Computed values

Crystal & Space group & Theory & Result \\
\hline
orthorhombic Mo$_{3}$WN$_{2}$ & Pmm2, no. 25 & PBEsol & D(E) averaged from about 0.2 eV below to about 0.2 eV above E$_{F}$ 0.374 states/eV per atom \\
cubic Ge$_{3}$P$_{4}$ & Fd$\bar{3}$m, no. 227 & rev-vdW-DF2 & D(E) averaged from about 0.4 eV below to about 0.4 eV above E$_{F}$ 0.519 states/eV per atom \\